First-principles data

Formula & Symmetry & Functional & Lattice parameter along the a axis [Å] & Lattice parameter b [Å] & Unit cell dimension c [Å] & Mass density [g/cm³] & ⟨d_NN⟩ [Å] & Lattice parameter β (conventional cell) [degrees] \\
\hline
BaPbN2C2S2Cl2 & Pm & GGA-PBEsol & 5.734 & 4.424 & 8.551 & 4.132 & 1.952 & 99.98 \\